Simulation summary

Compound  Space group  Theory  Result
NaAg2HCl4  Fmm2  r2SCAN  electron DOS effective mass 0.35 m_0; conduction-band effective DOS at 300 K 5.1e+18 cm⁻³; energy offset of the second conduction band from the first 2.07 eV; m_h 0.70 m_0; hole density-of-states effective mass 2.0 m_0; 300 K effective density of valence-band states N_V 7e+19 cm⁻³
Mg₅SrSb₄  P3̄m1  r2SCAN+rVV10  electron DOS effective mass 1.4 m_0; conduction-band effective DOS at 300 K 4.2e+19 cm⁻³; energy offset of the second conduction band from the first 0.28 eV; m_h 0.32 m_0; hole density-of-states effective mass 0.45 m_0; 300 K effective density of valence-band states N_V 7.6e+18 cm⁻³
Np₂LiRb₂S₆  C2/m  r2SCAN+rVV10  electron DOS effective mass 5.7 m_0; conduction-band effective DOS at 300 K 3.4e+20 cm⁻³; gap to the next-higher conduction band in the same spin channel 0.11 eV; m_h 3.5 m_0; hole density-of-states effective mass 5.0 m_0; 300 K effective density of valence-band states N_V 2.8e+20 cm⁻³
Na(H₃PO₄)(H₂PO₄) (sodium pentahydrogen bis(phosphate))  P2₁/c  r2SCAN  electron DOS effective mass 0.55 m_0; conduction-band effective DOS at 300 K 1e+19 cm⁻³; energy offset of the second conduction band from the first 1.29 eV; m_h 21 m_0; hole density-of-states effective mass 11 m_0; 300 K effective density of valence-band states N_V 9.7e+20 cm⁻³
RhPS  P2₁3  r2SCAN  electron DOS effective mass 9.4 m_0; conduction-band effective DOS at 300 K 7.2e+20 cm⁻³; energy offset of the second conduction band from the first 0.04 eV; m_h 0.46 m_0; hole density-of-states effective mass 2.5 m_0; 300 K effective density of valence-band states N_V 1e+20 cm⁻³
Cs2NiCo3F12  C2/m  r2SCAN+U  electron DOS effective mass 11 m_0; conduction-band effective DOS at 300 K 8.6e+20 cm⁻³; gap to the next-higher conduction band in the same spin channel 0.07 eV; absolute energy difference between the majority- and minority-spin conduction band edges 3.33 eV; m_h 41 m_0; hole density-of-states effective mass 14 m_0
CsNiC₂N₂Br  I4/mmm  r2SCAN  electron DOS effective mass 7.5 m_0; conduction-band effective DOS at 300 K 5.2e+20 cm⁻³; gap to the next-higher conduction band in the same spin channel 0.55 eV; m_h 1.5 m_0; hole density-of-states effective mass 3.2 m_0; 300 K effective density of valence-band states N_V 1.4e+20 cm⁻³
TaFeSr₂O₆  P2₁/c  r2SCAN+U  electron DOS effective mass 7.0 m_0; conduction-band effective DOS at 300 K 4.6e+20 cm⁻³; gap to the next-higher conduction band in the same spin channel 0.00 eV; m_h 1.6 m_0; hole density-of-states effective mass 1.9 m_0; 300 K effective density of valence-band states N_V 6.5e+19 cm⁻³
K₂TcCl₆ (potassium hexachlorotechnetate(IV))  Fm3̄m  r2SCAN+rVV10  electron DOS effective mass 3.0 m_0; conduction-band effective DOS at 300 K 1.3e+20 cm⁻³; gap to the next-higher conduction band in the same spin channel 0.14 eV; m_h 2.2 m_0; hole density-of-states effective mass 3.4 m_0; 300 K effective density of valence-band states N_V 1.6e+20 cm⁻³
Sr₂P₄O₁₂·6H₂O  P1̄  r2SCAN  electron DOS effective mass 0.52 m_0; conduction-band effective DOS at 300 K 9.3e+18 cm⁻³; energy offset of the second conduction band from the first 2.04 eV; m_h 10 m_0; hole density-of-states effective mass 7.7 m_0; 300 K effective density of valence-band states N_V 5.4e+20 cm⁻³
Pb₂RaBr₆  P3̄1m  r2SCAN+rVV10  electron DOS effective mass 0.53 m_0; conduction-band effective DOS at 300 K 9.7e+18 cm⁻³; energy offset of the second conduction band from the first 0.66 eV; m_h 2.6 m_0; hole density-of-states effective mass 3.0 m_0; 300 K effective density of valence-band states N_V 1.3e+20 cm⁻³
BeCu₂SiTe₄  I4̄2m  r2SCAN+rVV10  electron DOS effective mass 0.44 m_0; conduction-band effective DOS at 300 K 7.3e+18 cm⁻³; energy offset of the second conduction band from the first 1.36 eV; m_h 0.35 m_0; hole density-of-states effective mass 0.86 m_0; 300 K effective density of valence-band states N_V 2e+19 cm⁻³
Na₂Ni(CN)₄·3H₂O  P1̄  r2SCAN+rVV10  electron DOS effective mass 2.5 m_0; conduction-band effective DOS at 300 K 1e+20 cm⁻³; energy offset of the second conduction band from the first 0.23 eV; m_h 4.0 m_0; hole density-of-states effective mass 6.4 m_0; 300 K effective density of valence-band states N_V 4.1e+20 cm⁻³
C₁₄H₂₀O₂  P2₁/c  r2SCAN+rVV10  electron DOS effective mass 7.9 m_0; conduction-band effective DOS at 300 K 5.6e+20 cm⁻³; energy offset of the second conduction band from the first 0.00 eV; m_h 2.7 m_0; hole density-of-states effective mass 8.6 m_0; 300 K effective density of valence-band states N_V 6.3e+20 cm⁻³
ThOS  P4/nmm  r2SCAN  electron DOS effective mass 0.55 m_0; conduction-band effective DOS at 300 K 1e+19 cm⁻³; energy offset of the second conduction band from the first 1.26 eV; m_h 0.85 m_0; hole density-of-states effective mass 1.4 m_0; 300 K effective density of valence-band states N_V 4.1e+19 cm⁻³
C₇H₇ClO₂S  P2₁/c  r2SCAN+rVV10  electron DOS effective mass 5.4 m_0; conduction-band effective DOS at 300 K 3.2e+20 cm⁻³; energy offset of the second conduction band from the first 0.00 eV; m_h 12 m_0; hole density-of-states effective mass 11 m_0; 300 K effective density of valence-band states N_V 8.9e+20 cm⁻³
PuI₃ (plutonium(III) iodide)  R3̄  r2SCAN+rVV10  electron DOS effective mass 20 m_0; conduction-band effective DOS at 300 K 2.3e+21 cm⁻³; gap to the next-higher conduction band in the same spin channel 0.02 eV; hole density-of-states effective mass 26 m_0; 300 K effective density of valence-band states N_V 3.4e+21 cm⁻³; energy separation to the next valence band of the same spin 0.02 eV
Y2CoAlO6  P21/c  r2SCAN+U  electron DOS effective mass 5.9 m_0; conduction-band effective DOS at 300 K 3.6e+20 cm⁻³; energy offset of the second conduction band from the first 0.00 eV; m_h 3.7 m_0; hole density-of-states effective mass 6.2 m_0; 300 K effective density of valence-band states N_V 3.9e+20 cm⁻³
Bi2CuO4  I4/mmm  r2SCAN  electron DOS effective mass 2.3 m_0; conduction-band effective DOS at 300 K 8.6e+19 cm⁻³; gap to the next-higher conduction band in the same spin channel 3.43 eV; m_h 0.64 m_0; hole density-of-states effective mass 3.3 m_0; 300 K effective density of valence-band states N_V 1.5e+20 cm⁻³
La5O4(TeO3)2Cl3  C2/m  r2SCAN  electron DOS effective mass 3.4 m_0; conduction-band effective DOS at 300 K 1.6e+20 cm⁻³; energy offset of the second conduction band from the first 0.44 eV; m_h 3.3 m_0; hole density-of-states effective mass 5.5 m_0; 300 K effective density of valence-band states N_V 3.2e+20 cm⁻³
Ba₄NaB₁₀O₁₈ClF₂  P2₁/c  r2SCAN  electron DOS effective mass 0.80 m_0; conduction-band effective DOS at 300 K 1.8e+19 cm⁻³; energy offset of the second conduction band from the first 0.28 eV; m_h 5.9 m_0; hole density-of-states effective mass 6.2 m_0; 300 K effective density of valence-band states N_V 3.9e+20 cm⁻³
Al₃O₇P  R3m  r2SCAN  electron DOS effective mass 0.44 m_0; conduction-band effective DOS at 300 K 7.3e+18 cm⁻³; energy offset of the second conduction band from the first 3.29 eV; m_h 3.0 m_0; hole density-of-states effective mass 6.7 m_0; 300 K effective density of valence-band states N_V 4.3e+20 cm⁻³
Ba3CuSb2O9  Cmc21  r2SCAN  electron DOS effective mass 0.35 m_0; conduction-band effective DOS at 300 K 5.3e+18 cm⁻³; gap to the next-higher conduction band in the same spin channel 0.19 eV; m_h 4.8 m_0; hole density-of-states effective mass 5.5 m_0; 300 K effective density of valence-band states N_V 3.3e+20 cm⁻³
C₂₁H₁₃ClO  P1̄  r2SCAN+rVV10  electron DOS effective mass 2.7 m_0; conduction-band effective DOS at 300 K 1.1e+20 cm⁻³; energy offset of the second conduction band from the first 0.46 eV; m_h 6.6 m_0; hole density-of-states effective mass 5.7 m_0; 300 K effective density of valence-band states N_V 3.4e+20 cm⁻³
TlPuSe4  P4/nbm  r2SCAN+rVV10  electron DOS effective mass 3.3 m_0; conduction-band effective DOS at 300 K 1.5e+20 cm⁻³; gap to the next-higher conduction band in the same spin channel 0.05 eV; m_h 2.1 m_0; hole density-of-states effective mass 3.4 m_0; 300 K effective density of valence-band states N_V 1.6e+20 cm⁻³
UCa₄K₂Si₄O₁₆  P1̄  r2SCAN  electron DOS effective mass 32 m_0; conduction-band effective DOS at 300 K 4.5e+21 cm⁻³; energy offset of the second conduction band from the first 0.37 eV; m_h 2.3 m_0; hole density-of-states effective mass 3.3 m_0; 300 K effective density of valence-band states N_V 1.5e+20 cm⁻³
Na6(AsF6)F6  P-1  r2SCAN  electron DOS effective mass 20 m_0; conduction-band effective DOS at 300 K 2.3e+21 cm⁻³; gap to the next-higher conduction band in the same spin channel 3.51 eV; absolute energy difference between the majority- and minority-spin conduction band edges 3.53 eV; hole density-of-states effective mass 22 m_0; 300 K effective density of valence-band states N_V 2.5e+21 cm⁻³
double perovskite strontium magnesium tungstate  I4/m  r2SCAN  electron DOS effective mass 3.2 m_0; conduction-band effective DOS at 300 K 1.4e+20 cm⁻³; energy offset of the second conduction band from the first 0.30 eV; m_h 2.2 m_0; hole density-of-states effective mass 8.3 m_0; 300 K effective density of valence-band states N_V 6e+20 cm⁻³
AuGeTeO6  C2/c  r2SCAN  electron DOS effective mass 3.7 m_0; conduction-band effective DOS at 300 K 1.8e+20 cm⁻³; gap to the next-higher conduction band in the same spin channel 0.00 eV; m_h 1.9 m_0; hole density-of-states effective mass 2.8 m_0; 300 K effective density of valence-band states N_V 1.2e+20 cm⁻³
Zn₃TeO₆ (trizinc tellurate)  C2/c  r2SCAN  electron DOS effective mass 0.28 m_0; conduction-band effective DOS at 300 K 3.7e+18 cm⁻³; energy offset of the second conduction band from the first 2.42 eV; m_h 2.3 m_0; hole density-of-states effective mass 2.9 m_0; 300 K effective density of valence-band states N_V 1.3e+20 cm⁻³
SnCu₆O₈  Fm3̄m  r2SCAN  electron DOS effective mass 3.1 m_0; conduction-band effective DOS at 300 K 1.3e+20 cm⁻³; gap to the next-higher conduction band in the same spin channel 0.32 eV; m_h 2.0 m_0; hole density-of-states effective mass 2.7 m_0; 300 K effective density of valence-band states N_V 1.1e+20 cm⁻³
Fe₂TlK₃Cl₉  Cm  r2SCAN+U+rVV10  electron DOS effective mass 2.6 m_0; conduction-band effective DOS at 300 K 1e+20 cm⁻³; gap to the next-higher conduction band in the same spin channel 0.09 eV; absolute energy difference between the majority- and minority-spin conduction band edges 1.94 eV; m_h 15 m_0; hole density-of-states effective mass 7.8 m_0